{"formula": "encounter complex of ZrCl₄ and (CH₃)₂NNH₂ in the gas-phase protolysis yielding Zr(CH₃N(CH₃)NH)Cl₃ and HCl", "case": "multiplicity = 1", "xc": "ωB97X-D3(BJ)", "Zr-Cl distance (bond that the reaction breaks) [Å]": 2.41, "Zr-Cl Mayer bond order (bond that the reaction breaks)": 0.91, "H-N distance (bond that the reaction breaks) [Å]": 1.01, "H-N Mayer bond order (bond that the reaction breaks)": 0.94, "Zr-N distance (bond that the reaction forms) [Å]": 2.36, "Zr-N Mayer bond order (bond that the reaction forms)": 0.66}
{"formula": "the transition state of the gas-phase protolysis Zr(OH)3Cl + H2O → Zr(OH)4 + HCl", "case": "singlet path", "xc": "ωB97X-D3(BJ)", "Zr-Cl distance (breaking bond) [Å]": 3.01, "Zr-Cl Mayer bond order (breaking bond)": 0.28, "H-O distance (breaking bond) [Å]": 1.43, "H-O Mayer bond order (breaking bond)": 0.20, "Zr-O distance (forming bond) [Å]": 2.05, "Zr-O Mayer bond order (forming bond)": 0.67}
{"formula": "the reactant complex of the gas-phase ligand exchange ZrH3Cl + SiH4 → ZrH4 + SiH3Cl", "case": "singlet", "xc": "ωB97X-D3(BJ)", "Zr-Cl distance (bond that the reaction breaks) [Å]": 2.34, "Zr-Cl Mayer bond order (bond that the reaction breaks)": 1.06, "Si-H distance (bond that the reaction breaks) [Å]": 1.50, "Si-H Mayer bond order (bond that the reaction breaks)": 0.76, "Zr-H distance (bond that the reaction forms) [Å]": 2.21, "Zr-H Mayer bond order (bond that the reaction forms)": 0.18}